HISS run on SrFeCoSi2 (I-4m2), +0.75% biaxial strain in the (001) plane finished: density of states N(E) averaged over approximately EF ± 0.2 eV = 0.257 states/eV per atom, strain energy Es = 1.707 meV atom⁻¹, mean biaxial stress (tension positive) = 2.163 GPa
PBEsol+SOC run on tetragonal CaPdAuAg (No. 119) finished: density of states N(E) averaged over approximately EF ± 0.2 eV = 0.268 states/eV per atom, ⟨vF⟩ = 8.315 10⁵ m/s
BEEF-vdW run on 1T-NbTe2 (No. 164), at 1 GPa finished: density of states N(E) averaged over approximately EF ± 0.2 eV = 0.701 states/eV per atom, ⟨vF⟩ = 4.196 10⁵ m/s
DFT-PBEsol run on rhombohedral Nb2InC (No. 166), on the lattice of Zr2InC finished: density of states N(E) averaged over approximately EF ± 0.2 eV = 0.663 states/eV per atom, ⟨vF⟩ = 3.551 10⁵ m/s, orientationally averaged unscreened plasma frequency = 4.124 eV, Drude ħω_p (ab-plane component) = 4.009 eV, ωp ∥ c = 4.345 eV, direction-averaged ρλ = 14.44 10⁻¹⁶ Ω m²
hybrid DFT (HSE06) run on LaPd2Ga (P63/mmc), on the lattice of ScPd2Ga finished: density of states N(E) averaged over approximately EF ± 0.2 eV = 0.348 states/eV per atom
DFT (LDA) run on orthorhombic TaNbW6 (No. 65) finished: density of states N(E) averaged over approximately EF ± 0.2 eV = 0.406 states/eV per atom
hybrid DFT (HSE06) run on hexagonal MoCo5 (No. 189) finished: density of states N(E) averaged over approximately EF ± 0.2 eV = 0.320 states/eV per atom, spin polarization ratio near the Fermi energy = -6.84 %, max. atomic spin moment ms = 2.053 μ_B
DFT (LDA) run on CoCuAl (I4mm) finished: density of states N(E) averaged over approximately EF ± 0.2 eV = 0.496 states/eV per atom, ⟨vF⟩ = 3.805 10⁵ m/s
r2SCAN+SOC run on SrCuGe (I41md) finished: density of states N(E) averaged over approximately EF ± 0.2 eV = 0.448 states/eV per atom
WC run on cubic ScNi4Zn (No. 216) finished: density of states N(E) averaged over approximately EF ± 0.2 eV = 0.647 states/eV per atom
DFT (r2SCAN) run on Ti4CuGaN2 (P-6m2) finished: density of states N(E) averaged over approximately EF ± 0.2 eV = 0.508 states/eV per atom
DFT-PBEsol run on AlPd2 (I4/mmm) finished: density of states N(E) averaged over approximately EF ± 0.2 eV = 0.368 states/eV per atom, ⟨vF⟩ = 7.046 10⁵ m/s